DFT results

Calculations on Sc2TeSe2 (Immm, orthorhombic) with r2SCAN+rVV10 yield a magnetic moment per atom of 0.00 Bohr magnetons per atom. Calculations on VNiO4 (C2/c, monoclinic) with r²SCAN yield a magnetic moment per atom of 0.00 Bohr magnetons per atom. With r2SCAN+rVV10, we obtain for NbSe (P63/mmc, hexagonal) a magnetic moment per atom of 0.00 Bohr magnetons per atom. With r²SCAN, we obtain for Ni3Fe4 (P-1, triclinic) a magnetic moment per atom of 1.91 Bohr magnetons per atom. With r²SCAN, we obtain for Nb6Mn3O11 (P-3m1, trigonal) a magnetic moment per atom of 0.00 Bohr magnetons per atom. Calculations on HfP2O7 (P21/c, monoclinic) with r²SCAN yield a magnetic moment per atom of 0.00 Bohr magnetons per atom. Calculations on Pb4AuRb3 (Pmmn, orthorhombic) with r²SCAN yield a magnetic moment per atom of 0.00 Bohr magnetons per atom. Calculations on AlBa2Ge2 (C2/m, monoclinic) with GGA-PBEsol yield a magnetic moment per atom of 0.00 Bohr magnetons per atom. With r2SCAN+rVV10, we obtain for CrBi7Sb24S48 (P1, triclinic) (remark: the magnetic order is undecided) a magnetic moment per atom of 0.04 Bohr magnetons per atom. Calculations on BiCoO5As (P-1, triclinic) with r2SCAN+rVV10 yield a magnetic moment per atom of 0.00 Bohr magnetons per atom. Calculations on HgCuAgSiSe4 (I-4, tetragonal) with r²SCAN yield a magnetic moment per atom of 0.00 Bohr magnetons per atom. With r²SCAN, we obtain for Zn4CuPtCa (Cmmm, orthorhombic) a magnetic moment per atom of 0.00 Bohr magnetons per atom.